Computed values

Crystal & Space group & Case & Theory & Remark & Result \\
\hline
ordered Zr0.75Ti0.25O2 & Amm2 & -1.5% uniaxial strain along [100], other dimensions held & GGA-PBE & doubtful & hole mass (harmonic mean over directions) 1.708 m_e \\
ordered Cd0.2Mg0.8O & I-4m2 & -2.4% biaxial strain in the (001) plane, other dimensions held & GGA-PBEsol & doubtful & hole mass (harmonic mean over directions) 1.471 m_e \\
PtS8Zr3 & R-3m & - & GLLB-SC & - & hole mass (harmonic mean over directions) 0.712 m_e \\
CsRbGe2Cl6 & Pm & - & GGA-PBE & doubtful & hole mass (harmonic mean over directions) 2.179 m_e \\
K4AgAuBi2 & C2/m & +1% biaxial strain in the (100) plane, other dimensions held & r²SCAN & - & hole mass (harmonic mean over directions) 1.219 m_e; energy relative to the unstrained cell 0.739 meV/atom; mean in-plane stress, positive in tension 0.345 GPa \\
ordered In0.5Sc0.5N & P3m1 & - & GGA-PBEsol & doubtful & hole mass (harmonic mean over directions) 0.581 m_e \\
tetragonal BTO & P4mm & +1% uniaxial strain along [100] & r²SCAN & doubtful & hole mass (harmonic mean over directions) 1.226 m_e \\
gahnite (zinc aluminate) & - & +1.5% biaxial strain in the (001) plane & GGA-PBE & doubtful & hole mass (harmonic mean over directions) 0.888 m_e \\
ordered In0.25Ga0.25Al0.5Sb & Pmm2 & - & r²SCAN & - & hole mass (harmonic mean over directions) 0.131 m_e; shear modulus (Hill average) 30.12 GPa; Young's modulus (Hill average) 75.73 GPa \\
MgMn2Se3 & Cmcm & - & GGA-PBE & - & hole mass (harmonic mean over directions) 0.302 m_e; largest spin moment on one atom 4.020 μB \\
SrAl2ZrO6 & I-42m & on the lattice of BaAl2ZrO6 & r²SCAN & - & hole mass (harmonic mean over directions) 1.042 m_e \\
GeS4Sc2 & I-4m2 & - & GGA-PBEsol & doubtful: the gap is so narrow that the bands may be inverted & hole mass (harmonic mean over directions) 0.192 m_e \\
ordered Hf0.5Ti0.5O2 & I-4m2 & - & LDA & - & hole mass (harmonic mean over directions) 2.480 m_e \\
ordered Sn0.25Si0.25Ge0.5O2 & P-1 & +0.5% biaxial strain in the (001) plane & r²SCAN & - & hole mass (harmonic mean over directions) 1.363 m_e; energy relative to the unstrained cell 0.535 meV/atom; mean in-plane stress, positive in tension 2.218 GPa \\
InGa2Al3P6 & P31m & - & r²SCAN+D3(BJ) & - & hole mass (harmonic mean over directions) 0.340 m_e; shear modulus (Hill average) 49.09 GPa; Young's modulus (Hill average) 124.2 GPa; elastic constant C11 160.5 GPa; elastic constant C12 60.25 GPa \\
Cs3Nb2O9Ta & Cm & on the lattice of Rb3TaNb2O9 & LDA & doubtful & hole mass (harmonic mean over directions) 1.176 m_e \\
Cd5HgS5Se & P3m1 & - & GGA-PBEsol & - & hole mass (harmonic mean over directions) 0.227 m_e \\
Bi2O8SbTa & Cm & +1.5% biaxial strain in the (010) plane & GGA-PBE & - & hole mass (harmonic mean over directions) 1.489 m_e \\
HfZrSiGeO8 & I-4m2 & - & mBJ & - & hole mass (harmonic mean over directions) 3.247 m_e \\
Ba2SnTiO6 & P4/mmm & +1% biaxial strain in the (110) plane, other dimensions held & GGA-PBEsol & doubtful & hole mass (harmonic mean over directions) 1.155 m_e \\
NaNbO6Sb2 & P4mm & at 2 GPa & rev-vdW-DF2 & - & hole mass (harmonic mean over directions) 1.048 m_e \\
ordered Cs0.5Rb0.5Ag2I3 & Amm2 & +2.4% uniaxial strain along [010] & GGA-PBEsol & doubtful & hole mass (harmonic mean over directions) 0.878 m_e \\
ordered HfS0.5Se1.5 & Cm & - & LDA & - & hole mass (harmonic mean over directions) 0.247 m_e \\
ordered Mg3P0.5As1.5 & R-3m & - & LDA & - & hole mass (harmonic mean over directions) 0.473 m_e \\
ordered In0.5Ga0.25Al0.25P & P-4m2 & -0.5% biaxial strain in the (001) plane & GGA-PBEsol & - & hole mass (harmonic mean over directions) 0.208 m_e; energy relative to the unstrained cell 0.405 meV/atom; mean in-plane stress, positive in tension -0.545 GPa \\
BiKO6Ti2 & C2/m & on the lattice of KBiZr2O6 & PBEsol+U & - & hole mass (harmonic mean over directions) 0.748 m_e \\
MgAl2SiO6 & P-3m1 & +3% biaxial strain in the (0001) plane, other dimensions held & PBE+D3(BJ) & - & hole mass (harmonic mean over directions) 1.317 m_e; energy relative to the unstrained cell 23.64 meV/atom; mean in-plane stress, positive in tension 11.69 GPa \\
iron(III) tantalate (FeTaO4) & F222 & - & GGA-PBE & doubtful & hole mass (harmonic mean over directions) 1.365 m_e \\
ordered HfSnSe0.5S3.5 & P1 & - & GGA-PBEsol & doubtful: the gap is so narrow that the bands may be inverted & hole mass (harmonic mean over directions) 0.455 m_e \\
Ge2O6Sn & C222 & - & PBE+D3 & doubtful & hole mass (harmonic mean over directions) 3.618 m_e \\
Sc2InGaO6 & Cm & +1.2% biaxial strain in the (001) plane & GGA-PBEsol & - & hole mass (harmonic mean over directions) 2.238 m_e; energy relative to the unstrained cell 2.211 meV/atom; mean in-plane stress, positive in tension 2.715 GPa \\
anatase-type stannic oxide & - & - & PBE+D3 & doubtful & hole mass (harmonic mean over directions) 3.202 m_e \\